DFT results

Calculations on CsBiO3 (Pm-3m, #221) (uniaxially strained by -2.4% along [001], zero transverse strain) with PBEsol yield a mean distance to the nearest neighbour of 2.322 Å, a shortest distance from Bi to its first shell of neighbours of 2.119 Å and a longest distance from Bi to its first shell of neighbours of 2.171 Å.

Calculations on aktashite (Cu6Hg3As4S12) (uniaxially strained by +3% along [0001], zero transverse strain) with PBEsol yield a mean distance to the nearest neighbour of 2.316 Å, a shortest distance from Hg to its first shell of neighbours of 2.538 Å and a longest distance from Hg to its first shell of neighbours of 2.580 Å.

With PBEsol, we obtain for a two-dimensional structure of ScSb3Se3Te3 a mean distance to the nearest neighbour of 2.789 Å, a height between the outermost atoms of 7.190 Å, a lattice constant a of 4.060 Å, a lattice constant b of 7.105 Å and a mean distance from the Sc site to its 6 nearest neighbours of 2.858 Å.

Calculations on a two-dimensional structure of RuPd4AlI2 (ε_biax = +3% in plane) with PBE yield a mean distance to the nearest neighbour of 2.719 Å, a height between the outermost atoms of 7.406 Å, a shortest distance from Ru to its first shell of neighbours of 2.680 Å and a longest distance from Ru to its first shell of neighbours of 2.888 Å.